[r2SCAN meta-GGA] amorphous In-Zn oxide (In:Zn = 1:2), Zn atom (bonded to 4 O; 2.63 Å from the defect) at interstitial H (charge -1; as H on metal; nearest metals Zn at 1.7 Å, Zn at 1.7 Å, Zn at 2.6 Å, Zn at 2.7 Å and Zn at 2.9 Å) (remark: such values missed their lab check; a learned potential made the glass; usually not the lowest form at this charge; includes a lasting rearrangement of the glass): QCC C_Q for Zn-67 = 21.6 MHz, quadrupolar asymmetry parameter ηQ = 0.73
[r2SCAN meta-GGA] a-GaZnO (Ga:Zn = 1:1), Zn atom (bonded to 4 O; 3.89 Å from the defect) at interstitial H (charge -1; as a hydroxyl; nearest metals Ga at 2.3 Å, Zn at 2.4 Å, Zn at 2.6 Å, Zn at 2.7 Å and Zn at 2.9 Å) (remark: such values missed their lab check; a learned potential made the glass; metals trap two of the electrons): QCC C_Q for Zn-67 = 24.2 MHz, quadrupolar asymmetry parameter ηQ = 0.17
[LAK on r2SCAN geometries] a-GaZnO (Ga:Zn = 1:5), Zn atom (bonded to 4 O and 1 H; to 4 O without the defect; 2.22 Å from the defect) at interstitial H (charge -1; as H on metal; nearest metals Zn at 1.7 Å, Zn at 1.7 Å, Zn at 2.2 Å, Zn at 2.8 Å and Zn at 3.4 Å) (remark: such values missed their lab check; a learned potential made the glass; usually not the lowest form at this charge; the sign means little, as η is near 1): QCC C_Q for Zn-67 = -24.8 MHz
[LAK on r2SCAN geometries] In-Ga-Zn oxide (amorphous, 2:1:3 metal atomic ratio), Zn atom (bonded to 4 O; 2.75 Å from the defect) (the lower in coupling of 2 such) at interstitial H (charge +1; as a hydroxyl; nearest metals In at 2.5 Å, Zn at 2.6 Å, In at 2.6 Å, Zn at 2.7 Å and Zn at 2.8 Å) (remark: such values missed their lab check; a learned potential made the glass): QCC C_Q for Zn-67 = -21.5 MHz
[LAK on r2SCAN geometries] a-GaZnO (Ga:Zn = 1:2), Zn atom (bonded to 4 O at 1.93 to 2.10 Å), melt-quench model no. 5, without defects (remark: such values missed their lab check; a learned potential made the glass): QCC C_Q for Zn-67 = 36.0 MHz
[HSE06 on r2SCAN geometries] In-Ga-Zn oxide (amorphous, 1:3:6 metal atomic ratio), Zn atom (bonded to 4 O; 3.49 Å from the defect) at an O vacancy (charge 0; the missing O was bonded to 1 Ga and 3 Zn; nearest metals Zn at 1.5 Å, Ga at 1.6 Å, Zn at 2.0 Å, Zn at 2.7 Å and Zn at 3.5 Å) (remark: such values missed their lab check; a learned potential made the glass): QCC C_Q for Zn-67 = 24.7 MHz
[r2SCAN with semicore states] amorphous In-Zn oxide (In:Zn = 1:3), Zn atom (bonded to 4 O at 1.94 to 1.99 Å), defect-free, quenched sample 6 (remark: such values missed their lab check; a learned potential made the glass): QCC C_Q for Zn-67 = -10.7 MHz
[LAK on r2SCAN geometries] amorphous In-Zn oxide (In:Zn = 1:5), Zn atom (bonded to 4 O; 3.37 Å from the defect) at an O vacancy with one H 2.7 Å away (charge -1; as H on metal; the missing O was bonded to 4 Zn; the metals nearest to the vacant site are Zn at 1.6 Å, Zn at 1.7 Å, Zn at 1.7 Å, Zn at 2.8 Å and Zn at 3.1 Å) (remark: such values missed their lab check; a learned potential made the glass; metals trap two of the electrons, and in HSE06 such forms are almost never as stable as charge +1): QCC C_Q for Zn-67 = -17.7 MHz
[HSE06 on r2SCAN geometries] a-InZnO (In:Zn = 2:1), Zn atom (bonded to 5 O; 3.78 Å from the defect) at interstitial H (charge +1; as a hydroxyl; nearest metals Zn at 2.3 Å, Zn at 2.4 Å, In at 2.7 Å, Zn at 2.9 Å and In at 2.9 Å) (remark: such values missed their lab check; a learned potential made the glass): QCC C_Q for Zn-67 = -19.0 MHz
[LAK on r2SCAN geometries] a-GaZnO (Ga:Zn = 5:1), Zn atom (bonded to 4 O; 3.80 Å from the defect) at an O vacancy holding one H (charge +1; as H on metal; the missing O was bonded to 3 Ga; nearest metals Ga at 1.7 Å, Ga at 2.3 Å, Ga at 2.5 Å, Ga at 2.9 Å and Ga at 3.3 Å) (remark: such values missed their lab check; a learned potential made the glass; the sign means little, as η is near 1): QCC C_Q for Zn-67 = 15.6 MHz
[HSE06 on r2SCAN geometries] In-Ga-Zn oxide (amorphous, 1:2:1 metal atomic ratio), Zn atom (bonded to 4 O; 3.44 Å from the defect) at interstitial H (charge +1; as a hydroxyl; nearest metals Ga at 2.4 Å, Zn at 2.6 Å, Ga at 2.7 Å, Ga at 3.3 Å and In at 3.4 Å) (remark: such values missed their lab check; a learned potential made the glass): QCC C_Q for Zn-67 = 44.3 MHz
[r2SCAN meta-GGA] a-GaZnO (Ga:Zn = 2:1), Zn atom (bonded to 4 O; 3.34 Å from the defect) at an O vacancy (charge 0; the missing O was bonded to 2 Ga and 1 Zn; nearest metals Ga at 1.4 Å, Zn at 1.7 Å, Ga at 1.8 Å, Zn at 3.3 Å and Ga at 3.5 Å) (remark: such values missed their lab check; a learned potential made the glass): QCC C_Q for Zn-67 = 24.1 MHz, quadrupolar asymmetry parameter ηQ = 0.15
[r2SCAN with semicore states] amorphous In-Ga-Zn oxide (In:Ga:Zn = 1:1:4), Zn atom (bonded to 4 O at 1.95 to 2.04 Å), defect-free, quenched sample 5 (remark: such values missed their lab check; a learned potential made the glass; the sign means little, as η is near 1): QCC C_Q for Zn-67 = 18.0 MHz
[HSE06 on r2SCAN geometries] amorphous In-Ga-Zn oxide (In:Ga:Zn = 3:2:1), Zn atom (bonded to 4 O; 2.09 Å from the defect) at an O vacancy (charge 0; the missing O was bonded to 1 In, 1 Ga and 1 Zn; nearest metals Zn at 2.1 Å, In at 2.3 Å, Ga at 2.5 Å, Ga at 2.6 Å and Zn at 3.2 Å) (remark: such values missed their lab check; a learned potential made the glass): QCC C_Q for Zn-67 = 31.6 MHz
[LAK on r2SCAN geometries] amorphous In-Ga-Zn oxide (In:Ga:Zn = 1:1:2), Zn atom (bonded to 4 O; 3.42 Å from the defect) at interstitial H (charge +1; as a hydroxyl; nearest metals Zn at 2.4 Å, Zn at 2.4 Å, Zn at 2.5 Å, In at 2.7 Å and Zn at 2.8 Å) (remark: such values missed their lab check; a learned potential made the glass; includes a lasting rearrangement of the glass): QCC C_Q for Zn-67 = -15.9 MHz
[LAK on r2SCAN geometries] InGaZnO4 in the amorphous phase, Zn atom (bonded to 5 O; 2.29 Å from the defect) at an O vacancy holding one H (charge -1; as H on metal; the missing O was bonded to 1 In and 2 Ga; nearest metals Ga at 1.7 Å, Ga at 1.8 Å, In at 2.4 Å, Zn at 2.8 Å and Zn at 3.2 Å) (remark: such values missed their lab check; a learned potential made the glass; metals trap two of the electrons, and in HSE06 such forms are almost never as stable as charge +1): QCC C_Q for Zn-67 = -19.1 MHz